[PBEsol on r2SCAN+rVV10 geometries] rutile TiO2 with 1 Lu for Ti and 1 interstitial H in 16 formula units, lowest arrangement found, stress-free, space group P1, the ideal rutile cell's axes a ≤ b (remark: this method missed its lab check; the rutile cell can't hold a distortion that may lower it): a-axis high-frequency permittivity ε_∞ = 6.84, bb component of the electronic dielectric tensor = 6.88, optical-frequency dielectric constant for E ∥ c = 8.10
[LDA] (101)-oriented TiO₂/ZrO₂ superlattice in the rutile structure, 2 and 2 cation planes in turn, stress-free, space group P21/c, the ideal rutile cell's axes (remark: the same calculation in PBEsol on the r2SCAN+rVV10 structure missed its lab check): a-axis high-frequency permittivity ε_∞ = 5.90, bb component of the electronic dielectric tensor = 6.09, optical-frequency dielectric constant for E ∥ c = 6.77
[LDA] perovskite SrTiO3 with 3 Nd for Sr and 3 Al for Ti in 8 formula units, one quasi-random cell, stress-free, space group P1, pseudocubic axes a ≤ b ≤ c (remark: the same calculation in PBEsol on the r2SCAN+rVV10 structure missed its lab check): a-axis high-frequency permittivity ε_∞ = 5.48, bb component of the electronic dielectric tensor = 5.57, optical-frequency dielectric constant for E ∥ c = 5.44
[GGA-PBEsol] Ruddlesden-Popper Ca4Ti3O10, (001) film at 0% biaxial strain, space group P21/c, the ideal Ruddlesden-Popper cell's axes a ≤ b (remark: the same calculation in PBEsol on the r2SCAN+rVV10 structure missed its lab check; the Ruddlesden-Popper cell can't hold tilts that may lower it): a-axis high-frequency permittivity ε_∞ = 5.69, bb component of the electronic dielectric tensor = 5.69, optical-frequency dielectric constant for E ∥ c = 5.49
[PBEsol on r2SCAN+rVV10 geometries] perovskite BaTiO₃ with 1 Al substituting for Ti and 1 H interstitial per 8 formula units, lowest arrangement found, stress-free, space group P1, pseudocubic axes a ≤ b ≤ c (remark: this method missed its lab check): a-axis high-frequency permittivity ε_∞ = 5.91, bb component of the electronic dielectric tensor = 5.64, optical-frequency dielectric constant for E ∥ c = 5.55
[PBEsol on r2SCAN+rVV10 geometries] rutile cell of 16 TiO₂ formula units in which 1 Dy and 1 Ta occupy Ti sites, lowest arrangement found, stress-free, space group Cm, the ideal rutile cell's axes a ≤ b (remark: this method missed its lab check; the rutile cell can't hold a distortion that may lower it): a-axis high-frequency permittivity ε_∞ = 6.98, bb component of the electronic dielectric tensor = 6.98, optical-frequency dielectric constant for E ∥ c = 8.14
[GGA-PBEsol] perovskite BaTiO₃ with 1 La_Ba and 1 Li_Ba substitutions in 8 formula units, lowest arrangement found, stress-free, space group P4mm, pseudocubic axes a ≤ b ≤ c (remark: the same calculation in PBEsol on the r2SCAN+rVV10 structure missed its lab check): a-axis high-frequency permittivity ε_∞ = 6.31, bb component of the electronic dielectric tensor = 6.31, optical-frequency dielectric constant for E ∥ c = 5.60
[GGA-PBEsol] rock-salt MgO with 1 Zr on Mg sites and 1 Mg vacancy in a 16-formula-unit supercell, lowest arrangement found, stress-free, space group I4/mmm, pseudocubic axes a ≤ b ≤ c (remark: the same calculation in PBEsol on the r2SCAN+rVV10 structure missed its lab check): a-axis high-frequency permittivity ε_∞ = 3.35, bb component of the electronic dielectric tensor = 3.35, optical-frequency dielectric constant for E ∥ c = 3.34
[LDA] rutile cell of 16 TiO₂ formula units in which 3 Ta and 1 Li occupy Ti sites, lowest arrangement found, stress-free, space group Cm, the ideal rutile cell's axes a ≤ b (remark: the same calculation in PBEsol on the r2SCAN+rVV10 structure missed its lab check; the rutile cell can't hold a distortion that may lower it): a-axis high-frequency permittivity ε_∞ = 6.76, bb component of the electronic dielectric tensor = 6.76, optical-frequency dielectric constant for E ∥ c = 7.91